Relaxed structures from a DFT study of interstitial H near the interface of HfSiO4 on Si(001)

They can include metastable forms and reference structures, such as a clean host or a free molecule. Learned potentials proposed many of the starting structures, and made any amorphous part.

A periodic cell (H9Hf38O176Si246, net moment 1 μB), relaxed in HSE06:
469
Lattice="10.8885 10.8885 0 -10.8885 10.8885 0 -1.2979 0.0441 32.6726" pbc="T T T"
O 1.17 3.932 0.1
O 3.583 6.809 0.107
O 3.672 17.794 0.107
O -1.653 12.313 0.2
O 9.223 12.316 0.163
Si 0.272 16.31 0.192
O 0.7 14.742 0.352
Si 4.813 16.657 0.413
Si 0.238 5.235 0.47
Si 4.81 5.762 0.463
Si -5.29 10.23 0.47
Si 5.611 10.236 0.472
Si 8.088 13.399 0.626
Si 2.546 7.925 0.749
Si -3.499 8.633 0.654
Si 7.4 8.638 0.665
Si -0.565 11.211 0.727
Si 10.329 11.239 0.702
Si -2.78 13.395 0.67
Si 2.014 13.826 0.748
Si 2.543 18.834 0.695
Si 2.249 2.884 0.773
Si -1.582 4.187 1.735
Si -4.465 6.841 1.808
Si 6.422 6.858 1.832
Si -4.433 12.125 1.752
Si 6.452 12.141 1.754
Si 3.726 15.032 1.812
Si 3.819 4.144 1.922
Si -7.079 9.526 1.872
Si 3.835 9.515 1.887
Si -1.738 9.551 1.9
Si 9.153 9.584 1.895
Si 1.022 17.631 1.982
Si 1.013 1.41 2.066
Si 1.088 6.729 2.076
Si 0.997 12.253 2.107
Si -1.739 14.892 2.114
Si -3.025 5.478 3.104
Si 5.106 13.582 3.099
Si -0.361 8.162 3.238
Si -8.451 10.878 3.249
Si -5.724 13.56 3.164
Si -3.112 16.379 3.23
Si -0.374 19.061 3.213
Si -0.341 2.849 3.298
Si -5.801 8.13 3.281
Si 5.104 8.137 3.316
Si -3.068 10.907 3.285
Si 2.449 10.855 3.263
Si 7.817 10.931 3.283
Si 2.423 16.318 3.32
Si 2.483 5.425 3.401
Si -0.325 13.625 3.449
Si 6.5 14.962 4.467
Si -1.726 6.806 4.577
Si -4.425 9.517 4.617
Si 1.047 9.504 4.593
Si 6.479 9.536 4.63
Si -7.111 12.266 4.588
Si 3.779 12.274 4.576
Si 9.188 12.318 4.606
Si -4.414 14.95 4.579
Si -1.725 17.715 4.596
Si 1.041 20.401 4.57
Si 1.053 4.098 4.693
Si 3.791 6.816 4.725
Si -1.72 12.236 4.694
Si 1.065 14.992 4.708
Si 3.754 17.693 4.665
Si 10.577 10.915 5.917
Si 7.823 13.657 5.943
Si 5.165 16.306 5.92
Si 2.414 2.704 5.991
Si 5.153 5.415 6.002
Si -0.342 5.482 5.97
Si -3.057 8.159 5.968
Si 2.39 8.185 6.008
Si 7.838 8.177 5.987
Si -5.773 10.9 5.964
Si -0.306 10.867 5.974
Si 5.118 10.915 5.963
Si -3.055 13.639 5.995
Si 2.428 13.596 5.995
Si -0.342 16.373 5.976
Si 2.384 19.072 5.981
Si 1.041 1.346 7.332
Si -1.692 4.108 7.323
Si 3.767 4.079 7.338
Si -4.402 6.786 7.328
Si 1.02 6.824 7.337
Si -7.134 9.547 7.335
Si -1.673 9.512 7.316
Si 3.76 9.56 7.343
Si 9.225 9.555 7.294
Si 1.049 12.237 7.34
Si -4.412 12.261 7.324
Si 6.488 12.277 7.304
Si -1.679 14.996 7.344
Si 3.802 14.974 7.308
Si 1.024 17.72 7.328
Si -4.387 17.685 7.357
Si 7.855 10.905 8.646
Si 2.418 16.348 8.64
Si -0.323 2.733 8.675
Si -3.035 5.452 8.711
Si 2.399 5.457 8.664
Si -5.767 8.168 8.681
Si -0.322 8.178 8.695
Si 5.124 8.178 8.692
Si -8.487 10.896 8.712
Si -3.036 10.888 8.653
Si 2.407 10.902 8.722
Si -5.753 13.622 8.687
Si -0.31 13.62 8.687
Si 5.149 13.631 8.677
Si -3.024 16.342 8.727
Si -0.318 19.089 8.674
Si -1.699 1.368 10.024
Si 1.062 4.098 10.024
Si -7.141 6.809 10.036
Si 3.745 6.812 10.04
Si -4.379 9.532 10.03
Si 6.515 9.544 10.03
Si -7.1 12.273 10.037
Si -1.698 12.25 10.022
Si 3.799 12.282 10.033
Si 1.082 14.992 10.016
Si -1.659 17.735 10.046
Si -4.401 4.086 10.065
Si -1.671 6.829 10.052
Si -9.848 9.522 10.058
Si 1.04 9.52 10.059
Si -4.404 14.972 10.065
Si -3.06 2.697 11.418
Si -5.769 5.467 11.401
Si -0.287 5.472 11.374
Si -8.487 8.162 11.425
Si -3.029 8.18 11.42
Si 2.4 8.162 11.428
Si -11.229 10.893 11.372
Si -5.732 10.913 11.379
Si -0.34 10.89 11.373
Si 5.161 10.92 11.38
Si -3.06 13.582 11.414
Si -8.428 13.66 11.383
Si 2.471 13.665 11.383
Si -5.771 16.356 11.401
Si -0.273 16.369 11.362
Si -3.025 19.075 11.417
Si -9.812 12.261 12.629
Si 1.081 12.263 12.623
Si -1.661 14.999 12.649
Si -1.667 4.106 12.665
Si -7.079 9.549 12.712
Si 3.811 9.551 12.71
Si -4.417 6.823 12.76
Si 1.047 6.795 12.81
Si -1.68 9.552 12.789
Si -4.424 12.236 12.831
Si 6.466 12.238 12.836
Si -7.082 15.004 12.814
Si 3.812 15.006 12.818
Si -4.414 17.713 12.753
Si 1.052 17.685 12.81
Si -1.679 20.444 12.789
Si -0.255 2.75 13.927
Si -0.251 13.643 13.917
Si -3.054 5.399 14.038
Si -8.462 10.928 13.994
Si 2.426 10.928 13.992
Si -3.049 16.287 14.028
Si -5.737 8.241 14.132
Si -0.338 8.169 14.146
Si 5.153 8.24 14.127
Si -0.336 19.059 14.144
Si 2.452 5.472 14.191
Si -3.063 10.859 14.197
Si 7.827 10.858 14.199
Si -5.752 13.633 14.226
Si 5.138 13.634 14.231
Si 2.455 16.363 14.193
Si -1.602 1.442 15.284
Si -1.599 12.333 15.273
Si 1.041 4.036 15.401
Si -1.813 6.824 15.416
Si -9.755 9.556 15.376
Si 1.135 9.555 15.376
Si 1.043 14.925 15.397
Si -1.812 17.711 15.411
Si -7.044 6.872 15.535
Si 3.845 6.87 15.53
Si -7.233 12.273 15.488
Si 3.657 12.27 15.487
Si -4.298 4.071 15.566
Si -4.294 14.958 15.556
Si -4.382 9.486 15.67
Si 6.509 9.481 15.668
Si -0.509 5.305 16.567
Si -11.035 11.075 16.573
Si -0.148 11.077 16.567
Si -0.507 16.193 16.563
Si -5.273 5.878 16.696
Si -5.273 16.762 16.69
Si -2.542 2.969 16.792
Si -8.161 8.534 16.803
Si 2.729 8.53 16.803
Si -6.003 10.794 16.81
Si 4.887 10.787 16.804
Si -2.538 13.856 16.784
Si -3.569 7.545 16.877
Si -8.895 13.326 16.864
Si 1.995 13.325 16.859
Si -3.569 18.426 16.875
O -1.535 4.203 17.223
O -1.534 15.092 17.218
O -9.999 12.149 17.315
O 0.888 12.152 17.308
O 3.833 9.647 17.503
O -7.06 9.654 17.507
H -0.914 10.342 17.601
H -0.908 21.221 17.607
O 0.303 6.181 17.663
O 0.304 17.071 17.659
O -2.689 2.069 18.111
H -5.656 5.518 18.082
O -5.536 11.7 18.099
O 5.357 11.693 18.092
O -2.682 12.954 18.103
H -5.657 16.397 18.075
O -8.818 8.213 18.265
O 2.076 8.204 18.264
O -8.543 13.853 18.35
O 2.35 13.851 18.344
O -3.249 7.548 18.485
O -3.248 18.42 18.483
Hf 0.596 7.167 19.294
Hf 0.592 18.056 19.292
O -7.723 11.546 19.623
O 3.167 11.542 19.616
Si -6.092 11.897 19.6
Si 4.797 11.893 19.59
O -0.954 8.571 19.764
O -11.204 11.349 19.829
O -0.302 11.348 19.828
O -0.96 19.455 19.761
Hf -7.689 9.431 19.873
Hf 3.21 9.425 19.883
Hf -2.048 1.737 19.96
O -1.067 5.895 20.008
Hf -2.036 12.627 19.952
Hf -9.356 13.005 19.992
Hf 1.542 13.004 19.99
O -1.06 16.779 20.009
O 4.161 7.739 20.058
O -6.728 7.75 20.051
O -0.109 3.268 20.154
O -5.788 13.349 20.212
O 5.104 13.349 20.193
O -0.098 14.157 20.155
O -6.534 15.95 20.249
O 4.353 15.957 20.225
O 1.963 6.258 20.305
Hf -2.629 7.312 20.349
O -9.609 9.232 20.322
O 1.288 9.227 20.321
O -3.369 11.301 20.306
O 7.515 11.287 20.303
O 1.964 17.155 20.302
Hf -2.632 18.183 20.35
O -2.552 3.653 20.464
Si -0.208 9.853 20.497
O 5.213 10.546 20.461
O -5.67 10.555 20.471
O -2.54 14.539 20.457
Si -0.22 20.74 20.493
Si -1.162 4.402 20.724
Si 3.529 6.385 20.719
Si -1.152 15.287 20.728
Si 3.533 17.28 20.707
Si -6.622 14.522 21
Si 4.273 14.528 20.978
O -8.162 14.077 21.086
O 2.736 14.08 21.075
O -3.27 9.008 21.265
O 7.606 8.988 21.256
Si -4.249 10.382 21.439
Si 6.633 10.363 21.43
O -3.813 6.256 21.65
O -3.814 17.123 21.657
O -9.489 11.849 21.883
O 1.417 11.853 21.886
O -7.703 9.775 22.043
O 3.186 9.767 22.046
O -1.554 1.668 22.113
O -0.59 9.917 22.058
O -1.532 12.552 22.102
O -0.609 20.803 22.053
O -0.905 4.747 22.294
O -7.24 6.61 22.282
O 3.634 6.606 22.294
O -1.573 7.376 22.343
O -0.899 15.637 22.297
O -1.577 18.259 22.338
O -5.959 14.774 22.491
O 4.949 14.786 22.459
O 5.753 9.244 22.596
O -5.126 9.262 22.602
Si -8.211 11.193 22.707
Si 2.695 11.193 22.708
O 6.932 11.441 22.652
O -3.947 11.467 22.659
O 3.874 12.237 22.901
O -7.052 12.253 22.93
Si 8.025 12.545 23.129
Si -2.84 12.566 23.121
Si -1.202 6.053 23.214
Hf -3.513 8.024 23.187
Si -1.201 16.942 23.218
Hf -3.523 18.896 23.183
Hf -4.31 5.064 23.31
Hf -6.733 8.211 23.317
Hf 4.153 8.201 23.333
Hf -11.061 11.284 23.309
Hf -0.155 11.295 23.307
Hf -4.301 15.93 23.322
O -3.587 3.077 23.381
O -3.513 14.009 23.363
O -5.124 6.976 23.879
O 5.758 6.967 23.886
O -2.612 5.904 24.042
O -8.77 8.001 24.03
O 2.111 8.002 24.036
O -2.612 16.801 24.048
O -9.03 10.904 24.087
O 1.877 10.911 24.092
Hf 4.685 13.55 24.148
O 0.071 6.2 24.173
Hf -6.316 13.592 24.195
O 0.071 17.099 24.177
O -1.951 11.896 24.348
O 8.921 11.874 24.35
O -3.004 9.142 24.662
O 7.877 9.124 24.658
Si 1.361 6.832 24.889
Si 1.378 17.71 24.881
O -0.213 20.912 24.945
O -0.206 10.047 24.951
O -5.198 12.245 25.03
O 5.722 12.154 25.017
O -5.205 4.397 25.143
O 2.46 5.684 25.233
O -6.89 9.245 25.156
O 3.991 9.223 25.181
O 3.115 14.011 25.249
O -5.245 15.281 25.159
O 2.48 16.557 25.189
O -7.863 14.028 25.336
Hf -9.12 9.445 25.716
Hf 1.761 9.449 25.724
Hf -1.998 10.334 25.799
Hf 8.885 10.305 25.797
Si 2.608 15.257 26.146
Si 2.554 4.409 26.224
O 0.971 7.699 26.195
O 1.006 18.569 26.201
Si -4.946 12.022 26.585
Si 5.948 11.973 26.579
Si -6.335 9.311 26.68
Si 4.538 9.29 26.708
O 1.147 15.088 26.847
O 7.471 11.521 26.926
O -3.417 11.579 26.915
O -1.038 1.19 26.953
O 1.103 4.295 26.953
O -5.207 8.212 27.049
O -1.034 12.068 26.966
O 5.669 8.195 27.081
O -5.812 10.775 27.08
O 5.057 10.757 27.103
Hf -5.111 4.427 27.183
O 1.218 10.641 27.219
O -9.66 10.67 27.184
Hf -5.139 15.343 27.202
O -5.192 13.415 27.33
O 5.722 13.388 27.28
O -1.866 9.199 27.415
O 3.664 15.471 27.39
O -1.871 20.052 27.408
O -7.701 9.141 27.51
O 3.172 9.115 27.537
O -7.263 15.504 27.455
O -3.203 4.739 27.732
O -3.218 15.665 27.674
Si -10.652 11.689 27.812
Si 0.23 11.67 27.835
O -9.73 12.922 28.405
O 1.152 12.907 28.411
O -5.657 6.164 28.599
Si -5.056 7.675 28.595
Si 5.819 7.672 28.632
O -5.678 17.052 28.643
Hf -2.454 12.012 28.678
Hf 8.439 11.992 28.671
Hf 0.663 15.01 28.692
Hf 0.633 4.119 28.796
O -1.265 14.155 28.808
O -1.278 3.228 28.889
Si -2.385 8.919 28.908
Si -2.167 15.552 28.897
O -0.838 16.555 28.934
Si -2.38 19.788 28.908
Si -2.201 4.614 28.988
O -3.478 7.711 28.981
O -3.487 18.593 29.008
O -0.886 5.626 29.078
O 3.539 11.745 29.113
O -7.325 11.766 29.089
O -11.445 11.206 29.174
O -0.571 11.212 29.202
O 1.771 16.668 29.365
O -3.025 10.295 29.458
O 7.886 10.278 29.467
O 5.318 14.712 29.511
O -5.95 8.582 29.567
O 4.92 8.577 29.6
Si -8.565 12.602 29.593
Si 2.312 12.606 29.609
O -5.559 14.744 29.595
Hf 3.724 5.046 29.724
O 1.649 5.735 29.663
Hf -7.483 9.815 29.665
Hf 3.361 9.786 29.687
Hf 3.739 15.938 29.652
O -1.072 8.53 29.844
O -3.621 13.022 29.828
O 7.225 12.97 29.795
O -1.053 19.408 29.822
O -9.234 8.831 29.853
O 1.616 8.813 29.944
O -8.451 14.212 29.901
O 2.426 14.229 29.873
Hf 0.403 17.994 30.161
O -3.124 4.561 30.328
O -3.068 15.519 30.255
Si -4.295 3.408 30.42
Hf 0.196 7.035 30.418
Si -4.228 14.366 30.448
O -9.301 11.586 30.623
O 1.572 11.603 30.654
Hf -10.696 10.135 30.764
Hf 0.2 10.13 30.777
O 3.972 5.386 31.62
O -7.04 10.249 31.58
O 3.832 10.243 31.596
O 3.946 16.294 31.555
O -0.166 16.804 31.555
O -0.922 6.111 31.744
O 6.13 14.094 31.946
H -4.369 8.29 31.955
H 6.521 8.268 31.971
O -4.615 14.208 32.002
O 0.479 19.36 31.995
O 0.424 8.441 32.077
O -11.942 10.809 32.059
O -1.048 10.79 32.089
H 1.252 13.295 32.173
H -9.243 13.116 32.347
H -2.463 16.496 32.553

A periodic cell (H9Hf38O176Si246, charge -1), relaxed in HSE06:
469
Lattice="10.8885 10.8885 0 -10.8885 10.8885 0 -1.2979 0.0441 32.6726" pbc="T T T"
O 1.171 3.935 0.106
O 3.583 6.814 0.11
O 0.788 14.692 0.097
O 3.697 17.836 0.099
O -1.659 12.322 0.202
O 9.216 12.324 0.171
Si 0.156 16.235 0.232
Si 4.806 16.675 0.422
Si 0.237 5.236 0.476
Si 4.815 5.771 0.473
Si 5.612 10.234 0.481
Si -5.27 10.267 0.487
Si 8.079 13.405 0.631
Si 7.397 8.632 0.671
Si -3.494 8.652 0.664
Si -0.559 11.24 0.73
Si 10.325 11.242 0.697
Si -2.728 13.465 0.707
Si 2.033 13.817 0.699
Si 2.546 18.845 0.713
Si 2.252 2.886 0.778
Si 2.545 7.928 0.755
Si -1.587 4.192 1.738
Si 6.44 6.843 1.846
Si -4.463 6.855 1.81
Si 6.444 12.147 1.758
Si -4.396 12.163 1.755
Si 3.702 15.052 1.807
Si 3.824 4.145 1.926
Si -7.066 9.542 1.874
Si 3.831 9.522 1.892
Si -1.73 9.571 1.903
Si 9.158 9.58 1.892
Si -1.518 15.075 1.898
Si 1.011 17.612 1.943
Si 1.014 1.408 2.065
Si 1.086 6.732 2.081
Si 0.989 12.3 2.107
Si -3.028 5.487 3.105
Si 5.091 13.597 3.088
Si -0.362 8.173 3.238
Si 2.436 10.878 3.249
Si -5.717 13.561 3.17
Si -3.048 16.316 3.163
Si -0.366 19.043 3.2
Si -0.341 2.849 3.296
Si -5.802 8.138 3.286
Si 5.106 8.135 3.309
Si -8.448 10.879 3.253
Si -3.067 10.917 3.292
Si 7.817 10.931 3.276
Si 2.399 16.327 3.318
Si 2.485 5.427 3.401
Si -0.385 13.673 3.394
Si 6.493 14.967 4.461
Si -1.725 6.813 4.577
Si -4.423 9.522 4.617
Si 1.049 9.517 4.587
Si 6.479 9.536 4.625
Si -7.112 12.271 4.588
Si 3.774 12.282 4.57
Si 9.186 12.319 4.602
Si -4.389 14.963 4.551
Si -1.736 17.698 4.567
Si 1.036 20.396 4.559
Si 1.053 4.1 4.691
Si 3.795 6.82 4.723
Si -1.71 12.257 4.676
Si 1.042 14.98 4.686
Si 3.745 17.695 4.657
Si 10.578 10.913 5.909
Si 7.82 13.662 5.936
Si 5.159 16.313 5.915
Si 2.415 2.707 5.991
Si 5.169 5.414 5.983
Si -0.342 5.486 5.967
Si -3.057 8.165 5.969
Si 2.391 8.192 6
Si 7.844 8.169 5.97
Si -5.773 10.903 5.964
Si -0.309 10.882 5.962
Si 5.117 10.92 5.953
Si -3.056 13.642 5.986
Si 2.418 13.605 5.983
Si -0.344 16.376 5.961
Si 2.382 19.075 5.977
Si 1.04 1.347 7.327
Si -1.694 4.11 7.318
Si 3.776 4.086 7.326
Si -4.404 6.789 7.323
Si 1.022 6.83 7.331
Si -7.137 9.549 7.331
Si -1.669 9.521 7.308
Si 3.761 9.565 7.337
Si 9.223 9.552 7.283
Si 1.048 12.241 7.334
Si -4.411 12.267 7.319
Si 6.486 12.28 7.298
Si -1.679 15 7.334
Si 3.796 14.976 7.299
Si -4.385 17.687 7.347
Si 1.02 17.719 7.32
Si -3.036 10.892 8.648
Si 7.855 10.905 8.637
Si 2.415 16.351 8.635
Si -0.324 2.734 8.67
Si -3.037 5.454 8.707
Si 2.404 5.461 8.655
Si -5.769 8.17 8.678
Si -0.322 8.184 8.689
Si 5.126 8.18 8.684
Si -8.489 10.898 8.709
Si 2.406 10.906 8.716
Si -5.753 13.626 8.682
Si -0.312 13.625 8.681
Si 5.146 13.634 8.669
Si -3.024 16.344 8.72
Si -0.319 19.09 8.668
Si -1.7 1.368 10.018
Si 1.064 4.101 10.016
Si -7.143 6.81 10.032
Si -1.671 6.833 10.046
Si 3.746 6.816 10.035
Si -4.379 9.535 10.026
Si 6.515 9.546 10.024
Si -7.101 12.277 10.032
Si -1.698 12.254 10.018
Si 3.799 12.285 10.029
Si 1.081 14.995 10.011
Si -1.66 17.736 10.04
Si -4.403 4.087 10.06
Si -9.851 9.523 10.053
Si 1.04 9.523 10.055
Si -4.404 14.976 10.061
Si -3.061 2.698 11.413
Si -5.771 5.469 11.398
Si -0.286 5.474 11.367
Si -8.489 8.163 11.422
Si -3.03 8.182 11.416
Si 2.4 8.164 11.425
Si -11.23 10.894 11.368
Si -5.733 10.915 11.375
Si -0.341 10.893 11.37
Si 5.161 10.922 11.376
Si -3.061 13.585 11.411
Si -8.429 13.663 11.379
Si 2.469 13.667 11.379
Si -5.771 16.358 11.398
Si -0.275 16.371 11.358
Si -3.026 19.076 11.413
Si -9.812 12.263 12.626
Si 1.081 12.264 12.621
Si -1.662 15.001 12.647
Si -1.667 4.107 12.66
Si -7.079 9.55 12.709
Si 3.811 9.553 12.707
Si -4.417 6.825 12.757
Si 1.047 6.796 12.806
Si -1.681 9.554 12.786
Si -4.425 12.237 12.828
Si 6.465 12.239 12.833
Si -7.082 15.006 12.811
Si 3.811 15.007 12.815
Si -4.414 17.715 12.751
Si 1.05 17.686 12.807
Si -1.68 20.445 12.787
Si -0.255 2.752 13.924
Si -0.251 13.645 13.915
Si -3.054 5.399 14.035
Si -8.463 10.929 13.992
Si 2.426 10.929 13.991
Si -3.05 16.289 14.028
Si -5.738 8.242 14.13
Si -0.339 8.17 14.143
Si 5.153 8.242 14.126
Si -0.337 19.059 14.143
Si 2.451 5.473 14.189
Si -3.064 10.859 14.194
Si 7.825 10.859 14.197
Si -5.753 13.634 14.224
Si 5.137 13.635 14.229
Si 2.454 16.364 14.191
Si -1.602 1.442 15.281
Si -1.6 12.333 15.27
Si 1.041 4.036 15.4
Si -1.814 6.824 15.415
Si -9.754 9.556 15.375
Si 1.135 9.555 15.374
Si 1.042 14.925 15.397
Si -1.813 17.712 15.412
Si -7.044 6.873 15.534
Si 3.844 6.871 15.528
Si -7.233 12.273 15.488
Si 3.656 12.271 15.487
Si -4.297 4.071 15.564
Si -4.295 14.959 15.555
Si -4.382 9.486 15.671
Si 6.508 9.482 15.669
Si -0.51 5.304 16.566
Si -11.036 11.075 16.569
Si -0.149 11.077 16.564
Si -0.508 16.193 16.563
Si -5.273 5.878 16.694
Si -5.274 16.762 16.689
Si -2.541 2.967 16.791
Si -8.162 8.534 16.804
Si 2.728 8.531 16.803
Si -6.004 10.793 16.81
Si 4.885 10.788 16.806
Si -2.538 13.855 16.784
Si -3.569 7.543 16.878
Si -8.896 13.324 16.864
Si 1.993 13.324 16.86
Si -3.569 18.426 16.877
O -1.535 4.202 17.223
O -1.534 15.091 17.218
O -10.001 12.148 17.313
O 0.886 12.151 17.307
O 3.831 9.648 17.506
O -7.06 9.653 17.509
H -0.915 10.342 17.599
H -0.91 21.221 17.603
O 0.301 6.18 17.663
O 0.302 17.068 17.662
O -2.686 2.066 18.11
H -5.657 5.517 18.08
O -5.538 11.699 18.101
O 5.354 11.693 18.096
O -2.681 12.952 18.103
H -5.659 16.398 18.074
O -8.819 8.21 18.266
O 2.074 8.204 18.265
O 2.346 13.848 18.348
O -8.544 13.848 18.352
O -3.25 7.543 18.488
O -3.25 18.419 18.487
Hf 0.594 7.165 19.294
Hf 0.592 18.053 19.294
O -7.724 11.542 19.625
O 3.165 11.54 19.619
Si -6.093 11.894 19.602
Si 4.796 11.891 19.594
O -0.955 8.567 19.765
O -11.201 11.344 19.829
O -0.304 11.344 19.829
O -0.96 19.452 19.762
Hf -7.687 9.427 19.88
Hf 3.208 9.423 19.884
Hf -2.046 1.731 19.96
O -1.067 5.891 20.01
Hf -2.038 12.622 19.954
Hf -9.355 13.001 19.997
Hf 1.539 13.001 19.995
O -1.063 16.777 20.011
O -6.728 7.745 20.053
O 4.16 7.737 20.059
O -0.107 3.266 20.157
O -5.789 13.346 20.216
O 5.102 13.345 20.2
O -0.1 14.155 20.159
O 4.354 15.951 20.235
O 1.963 6.255 20.303
O -9.608 9.226 20.325
O 1.286 9.224 20.323
O -3.37 11.294 20.305
O 7.514 11.284 20.302
O -6.534 15.947 20.254
O 1.965 17.15 20.303
Hf -2.632 7.304 20.354
Hf -2.635 18.181 20.355
O -2.55 3.647 20.46
Si -0.211 9.849 20.499
O 5.213 10.545 20.465
O -5.671 10.551 20.472
O -2.543 14.535 20.456
Si -0.219 20.736 20.496
Si -1.162 4.398 20.726
Si 3.528 6.383 20.72
Si -1.156 15.284 20.729
Si 3.533 17.275 20.712
Si -6.622 14.519 21.006
Si 4.272 14.523 20.989
O -8.163 14.075 21.089
O 2.733 14.077 21.081
O -3.273 9.002 21.267
O 7.605 8.989 21.26
Si -4.25 10.376 21.442
Si 6.633 10.364 21.435
O -3.813 6.246 21.654
O -3.816 17.121 21.66
O -9.487 11.845 21.886
O 1.412 11.849 21.887
O -7.702 9.773 22.046
O 3.184 9.767 22.047
O -1.548 1.66 22.109
O -0.594 9.913 22.059
O -1.536 12.548 22.102
O -0.607 20.798 22.055
O -0.909 4.744 22.296
O -7.242 6.607 22.287
O 3.631 6.606 22.295
O -1.574 7.372 22.343
O -0.906 15.634 22.299
O -1.579 18.257 22.338
O -5.96 14.772 22.497
O 4.945 14.777 22.472
O 5.752 9.248 22.6
O -5.127 9.258 22.604
Si -8.21 11.191 22.713
Si 2.689 11.191 22.712
O 6.933 11.448 22.651
O -3.949 11.465 22.658
O 3.862 12.24 22.909
O -7.053 12.253 22.934
Si 8.034 12.547 23.128
Si -2.841 12.563 23.122
Si -1.204 6.05 23.216
Hf -3.515 8.019 23.192
Si -1.205 16.94 23.219
Hf -3.524 18.896 23.188
Hf -4.307 5.051 23.322
Hf -6.732 8.207 23.326
Hf 4.15 8.202 23.335
Hf -11.059 11.275 23.316
Hf -0.16 11.287 23.313
Hf -4.304 15.927 23.334
O -3.554 3.091 23.374
O -3.512 14.008 23.364
O -5.125 6.973 23.884
O 5.756 6.968 23.888
O -2.612 5.908 24.047
O -8.766 7.994 24.036
O 2.109 8 24.034
O -9.03 10.899 24.091
O 1.872 10.907 24.095
O -2.614 16.802 24.052
O 0.071 6.198 24.171
Hf -6.317 13.591 24.206
Hf 4.647 13.56 24.17
O 0.07 17.097 24.172
O -1.953 11.893 24.349
O 8.924 11.871 24.349
O -3.005 9.144 24.66
O 7.876 9.125 24.661
Si 1.361 6.83 24.888
Si 1.373 17.709 24.886
O -0.216 20.906 24.945
O -0.212 10.041 24.953
O -5.2 12.236 25.03
O 5.713 12.172 25.014
O -5.218 4.388 25.146
O 2.459 5.681 25.227
O -6.885 9.242 25.157
O 3.99 9.217 25.179
O -5.246 15.279 25.162
O 2.465 16.55 25.202
O -7.868 14.027 25.339
O 3.077 14.006 25.271
Hf -9.114 9.44 25.729
Hf 1.761 9.445 25.733
Hf -2.002 10.332 25.808
Hf 8.888 10.302 25.807
Si 2.551 4.41 26.226
O 0.969 7.693 26.195
Si 2.583 15.258 26.172
O 0.993 18.57 26.2
Si -4.95 12.017 26.588
Si 5.945 11.975 26.575
Si -6.341 9.307 26.687
Si 4.534 9.286 26.71
O -1.043 1.19 26.949
O 7.468 11.526 26.92
O -3.42 11.58 26.918
O 1.127 15.099 26.881
O 1.098 4.3 26.95
O -1.037 12.061 26.966
O -5.216 8.204 27.055
O 5.662 8.188 27.082
O -5.812 10.768 27.083
O 5.058 10.754 27.089
Hf -5.125 4.425 27.202
O 1.21 10.639 27.22
O -9.664 10.68 27.174
Hf -5.143 15.34 27.219
O -5.207 13.411 27.323
O 5.709 13.385 27.282
O -1.874 9.185 27.414
O 3.653 15.47 27.399
O -1.873 20.052 27.417
O -7.713 9.141 27.503
O 3.162 9.119 27.529
O -7.267 15.51 27.454
O -3.213 4.738 27.734
O -3.222 15.654 27.685
Si -10.657 11.692 27.812
Si 0.224 11.669 27.841
O -9.735 12.926 28.402
O 1.15 12.904 28.413
O -5.669 6.163 28.608
Si -5.066 7.673 28.604
Si 5.814 7.673 28.638
Hf -2.461 12.015 28.687
Hf 8.436 11.989 28.674
Hf 0.648 15.005 28.731
O -5.681 17.052 28.651
Hf 0.628 4.12 28.796
O -1.283 14.131 28.822
O -1.283 3.228 28.886
Si -2.392 8.912 28.91
Si -2.182 15.53 28.921
Si -2.377 19.784 28.922
Si -2.206 4.614 28.989
O -3.486 7.705 28.985
O -0.854 16.529 28.979
O -3.492 18.595 29.01
O -0.891 5.626 29.076
O 3.549 11.744 29.102
O -7.332 11.769 29.083
O -11.448 11.208 29.17
O -0.577 11.21 29.206
O 1.763 16.654 29.392
O -3.029 10.289 29.456
O 7.881 10.277 29.467
O 5.315 14.714 29.507
O -5.958 8.583 29.57
O 4.908 8.582 29.594
Si -8.569 12.604 29.593
Si 2.318 12.597 29.602
O -5.576 14.735 29.588
Hf 3.717 5.047 29.735
O 1.644 5.734 29.663
Hf -7.485 9.825 29.698
Hf 3.349 9.791 29.703
Hf 3.724 15.937 29.672
O -1.078 8.525 29.845
O -3.655 13.003 29.82
O 7.22 12.972 29.792
O -1.056 19.408 29.841
O -9.223 8.841 29.881
O 1.61 8.798 29.948
O -8.46 14.215 29.9
O 2.426 14.215 29.886
Hf 0.389 17.971 30.236
O -3.129 4.561 30.329
O -3.095 15.49 30.264
Si -4.3 3.409 30.421
Hf 0.197 7.034 30.424
Si -4.257 14.343 30.461
O -9.302 11.591 30.624
O 1.587 11.566 30.626
Hf -10.697 10.132 30.769
Hf 0.187 10.121 30.782
O 3.966 5.392 31.624
O 3.835 10.241 31.601
O -7.021 10.278 31.593
O 3.947 16.295 31.566
O -0.138 16.841 31.634
O -0.924 6.108 31.746
O 6.125 14.095 31.945
H -4.371 8.304 31.964
H 6.51 8.274 31.972
O -11.956 10.837 32.042
O -4.649 14.182 32.007
O 0.482 19.406 32.027
O 0.417 8.439 32.082
O -1.048 10.801 32.09
H 1.412 13.174 32.253
H -2.412 16.754 32.309
H -9.241 13.12 32.351
